Simulation summary

compound  symmetry  system  functional  remark  CBM effective mass [m0]
Sc<sub>3</sub>C<sub>2</sub>Br  P-3m1, trigonal  -  TASK  -  0.57
rock-salt CsBr  Fm-3m, cubic  -  PBE+D3(BJ)  -  0.38
Y<sub>3</sub>ScO<sub>6</sub>  P3m1, trigonal  -  DFT-PBEsol  -  1.19
SiGe5N8  Pm  +2.25% shear strain between [010] and [001]  optB86b-vdW  -  0.27
CuNbO<sub>3</sub>  R3c, rhombohedral  -  DFT-PBEsol  -  0.68
ordered Ge<sub>0.3</sub>Si<sub>0.7</sub>  R3m, rhombohedral  -  DFT-PBE  -  0.28
ordered Al<sub>0.5</sub>Ga<sub>0.5</sub>PS<sub>4</sub>  C2, monoclinic  -  DFT (LDA)  -  0.73
PbGe<sub>3</sub>Si<sub>2</sub>N<sub>8</sub>  Pm, monoclinic  -3.6% [010] uniaxial strain  GLLB-SC  -  0.37
rhombohedral CdSnO<sub>3</sub>  -  (0001) biaxial strain, ε = -1.5%  PBEsol+D3  -  0.16
InAl<sub>5</sub>As<sub>6</sub>  P3m1, trigonal  [1-100], [11-20] shear strain component = +1.2%  AM05  doubtful  0.33
Ge2BiSb3S8  Cm  -  vdW-DF2  doubtful: the gap is so narrow that the bands may be inverted  0.74
ordered GaSe<sub>0.5</sub>S<sub>0.5</sub>  P3m1, trigonal  (0001) biaxial strain, ε<sub>∥</sub> = -4.5%, ε<sub>⊥</sub> = 0  optB88-vdW  doubtful  0.45
PbSnS<sub>2</sub>  R3m, rhombohedral  -  DFT (LDA)  -  0.39
ordered In<sub>0.5</sub>Ga<sub>0.5</sub>AlO<sub>3</sub>  R3, rhombohedral  -  DFT-r2SCAN  -  0.32
tetragonal PbTiO<sub>3</sub>  P4mm, tetragonal  +1.6% [110] uniaxial strain  TPSS  doubtful  0.79
Li2TaNbO6  R3  at 10 GPa  revPBE  doubtful  3.44
YSeH  P-6m2  +1.5% biaxial strain in the (0001) plane  mBJ+SOC  -  0.32
Ag<sub>3</sub>BO<sub>3</sub>  R-3c, rhombohedral  (0001) biaxial strain, ε = +0.75%  DFT-PBE  -  0.57
cubic perovskite PbSnO3  Pm-3m  -  DFT-PBEsol  -  0.25
CaCd<sub>2</sub>P<sub>2</sub>  P-3m1, trigonal  at 6 GPa  DFT-r2SCAN  doubtful  0.24
HgBe<sub>3</sub>S<sub>2</sub>Se<sub>2</sub>  Pmm2, orthorhombic  (010) biaxial strain, ε<sub>∥</sub> = +2%, ε<sub>⊥</sub> = 0  r2SCAN+SOC  -  0.28
MnZn<sub>2</sub>Te<sub>3</sub>  Imm2, orthorhombic  -  DFT-PBE  not the ground state; doubtful  1.04
sulvanite-type Cu<sub>3</sub>NbS<sub>4</sub>  -  +2% [001] uniaxial strain, lateral dimensions fixed  DFT (LDA)  -  1.17
SnO  Pmn21  -2% uniaxial strain along [001]  rSCAN  -  0.32
Hf<sub>3</sub>N<sub>2</sub>O<sub>3</sub>  Cmcm, orthorhombic  -  rev-vdW-DF2  -  0.93
LaAlP2  P3m1  -  DFT-PBE  -  0.19
Li<sub>4</sub>TiO<sub>4</sub>  Cmcm, orthorhombic  -0.5% [001] uniaxial strain  GLLB-SC  doubtful: the k-points may have missed a band edge, or a crossing of bands  4.92
Sn3GeSi2N8  Pm  -  PBE+D3(BJ)  -  0.25
YSc<sub>2</sub>InN<sub>4</sub>  P2/m, monoclinic  -  DFT-PBEsol  -  0.27
Pb4Zr2Sb2O13  Imm2  -2.4% uniaxial strain along [100]  rSCAN  -  0.36
YSc<sub>2</sub>AlN<sub>4</sub>  I-4m2, tetragonal  -  revPBE  -  0.23
TaVO<sub>5</sub>  Pmn2<sub>1</sub>, orthorhombic  in the unit cell of TaNbO<sub>5</sub>  PBEsol+U  -  3.30